Calculated properties

ATS-structured SiO2 at a temperature of 330 K and a pressure of 3 bar by PBE-D3(BJ) => energy above the quartz form 10.2 kJ/mol per T